r²SCAN on r²SCAN+rVV10 geometries gives an O atom (bonded to C; O-C 1.14 Å; one of 2 alike) of intact adsorbed Cr(CO)6 on hydroxylated monoclinic HfO2(-111), with 2.3 terminal OH and 2.3 bridging OH per nm² (coverage 0.76 per nm²) (remark: a bond of the surface opens; less sure, as electrons probably drifted into a level that the hole pulls down) a Bader charge on O in the core-hole state, including the charge of the hole of -0.68 e and a core-hole-induced increase in the adsorbate's Bader electron count (overestimates CT) of 0.14.